Calculated properties

| Crystal | Case | Theory | Remark | Result |
|---|---|---|---|---|
| bare TiN(100) slab | MoO2Cl2 adsorbed on a full inhibitor layer of hexanethiol (bound by HexSH → C6H13S* + ½ H2; 5.6 per nm²), 1.78 nm² cell | r²SCAN+rVV10 | its electronic state is in doubt | shortest distance from the molecule's Mo to an inhibitor's H 2.96 Å; height of the precursor's Mo above the undisturbed layer's top heavy atom 3.1 Å |
| bare cubic-phase TaN(100) with a distortion | MoO2Cl2 adsorbed on a full inhibitor layer of pyridine (bound by pyridine → C5H4N* + ½ H2; 5.2 per nm²), 1.54 nm² cell | r²SCAN+rVV10 | the adsorbed precursor is ionized, so this holds only at about one per cell; the ideal slab's distortion is peculiar to this cell; the reference layer relaxed to a lower form | shortest distance from the molecule's Mo to an inhibitor's H 2.94 Å; net Bader charge of the adsorbed molecule -0.71 e |
| bare Mo(110) slab | MoO2Cl2 adsorbed on a full inhibitor layer of butanethiol (bound by BuSH → C4H9S* + ½ H2; 5.9 per nm²), less one molecule per cell,, 1.54 nm² cell | r²SCAN+rVV10 | it binds more strongly between the inhibitors; the adsorbed precursor is ionized, so this holds only at about one per cell | shortest distance from the molecule's Mo to an inhibitor's H 3.21 Å; height of the precursor's Mo above the undisturbed layer's top heavy atom 1.0 Å; net Bader charge of the adsorbed molecule -0.60 e |
| Si(100)-(2×1) surface with one NH₂ and one H per dimer and all NH₂ groups aligned on one side of the row | MoO2Cl2 adsorbed on a full inhibitor layer of butanethiol (bound by BuSH + NH2* → C4H9S* + NH3; 3.4 per nm²), 1.18 nm² cell | r²SCAN+rVV10 | - | shortest distance from the molecule's Mo to an inhibitor's H 3.16 Å; height of the precursor's Mo above the undisturbed layer's top heavy atom 1.3 Å |
| bare Pt(111) slab | MoO2Cl2 adsorbed on a full inhibitor layer of acetic acid (bound by AcOH → C2H3O2* + ½ H2; 7.2 per nm²), 1.67 nm² cell | r²SCAN+rVV10 | - | shortest distance from the molecule's Mo to an inhibitor's H 3.30 Å; height of the precursor's Mo above the undisturbed layer's top heavy atom 3.3 Å; net Bader charge of the adsorbed molecule -0.38 e |
| bare Co(0001) slab | MoCl5 adsorbed on a full inhibitor layer of butylphosphonic acid (bound by BuPO3H2 → PC4H10O3* + ½ H2; 5.4 per nm²), 1.47 nm² cell | r²SCAN+rVV10 | the adsorbed precursor is ionized, so this holds only at about one per cell | shortest distance from the molecule's Mo to an inhibitor's H 2.91 Å; height of the precursor's Mo above the undisturbed layer's top heavy atom 2.9 Å; net Bader charge of the adsorbed molecule -0.47 e |
| bare W(110) slab | MoCl5 adsorbed on a full inhibitor layer of (3-aminopropyl)triethoxysilane (bound by APTES → SiC7H18NO2* + C2H5O*; 1.3 per nm²), 1.48 nm² cell | r²SCAN+rVV10 | the adsorbed precursor is ionized, so this holds only at about one per cell; the reference layer relaxed to a lower form | shortest distance from the molecule's Mo to an inhibitor's H 3.02 Å; height of the precursor's Mo above the undisturbed layer's top heavy atom 0.9 Å; net Bader charge of the adsorbed molecule -0.90 e |
| amorphous Al2O3 with 7.2 OH per nm² | MoO2Cl2 adsorbed on a full inhibitor layer of (dimethylamino)dimethyl(octyl)silane (bound by SiMe2(nOct)(NMe2) + H* → SiC10H23* + C2H7N; 2.7 per nm²), less one molecule per cell,, 1.11 nm² cell | r²SCAN+rVV10 | it binds more strongly between the inhibitors; one patch of a glass that a learned potential made; the slab has a lower form | shortest distance from the molecule's Mo to an inhibitor's H 3.02 Å; height of the precursor's Mo above the undisturbed layer's top heavy atom -0.9 Å; net Bader charge of the adsorbed molecule -0.02 e |